When an O atom (bonded to 3 Ga; to 4 Ga without the defect; 2.76 Å from the defect) at interstitial H (charge -1; as H on metal; nearest metals Ga at 1.6 Å, Ga at 1.9 Å, Ga at 2.8 Å, Ga at 2.9 Å and Ga at 2.9 Å) in amorphous form of Ga2O3 is calculated with HSE06 on r2SCAN geometries (remark: such values missed their lab check; a learned potential made the glass; usually not the lowest form at this charge), the C_Q(¹⁷O) is 2.14 MHz.
We ran RPBE on a Ta vacancy complexed with a substitutional Si impurity at the Ta site in WC-type TaN (minimum-energy geometry along the jump path) (remark: not checked against measurements) and found that its lowest eigenvalue of the elastic dipole tensor (positive for lattice expansion) is -12.4 eV, its intermediate eigenvalue of the elastic dipole tensor (positive for lattice expansion) is -7.9 eV and its largest eigenvalue of the defect force-dipole tensor (positive when the defect expands the lattice) is -7.9 eV.
When the etch step (*O)3Si(CH3) + HF(g) → (*O)3SiF + CH4(g) (HF replacing CH3) on amorphous SiO2 with 4.1 Si-CH3 per nm² (initial bond lengths at one Si site: Si–O 1.62, 1.64, 1.67 Å, Si–C 1.85 Å, cell area 1.45 nm²) is calculated with ωB97M-V//r2SCAN+rVV10 with a CCSD(T) cluster correction (remark: not checked against measurements; may include the release of crowding strain; one patch of a glass that a learned potential made; one site of one small amorphous model), the reaction energy from the separated reactants to the separated products is -1.68 eV, the ΔE from separated reactants to adsorbed products, prior to desorption is -1.89 eV and the energy to desorb the gaseous product is 0.20 eV.
When a substitutional Si impurity at the Hf site complexed with a substitutional N impurity at the O site in monoclinic HfO2 (global-minimum configuration found for each charge state) is calculated with DD-r2SCAN (remark: not checked against measurements), the lowest principal value of the elastic dipole tensor for q = +3, EF = E_VBM (positive = expansive) is -9.9 eV, the middle eigenvalue of the elastic dipole tensor, charge state +3, EF at the valence band maximum (positive for lattice expansion) is -0.4 eV and the highest elastic dipole principal value for the defect with charge +3, Fermi level at the top of the valence band (expansion positive) is 1.4 eV.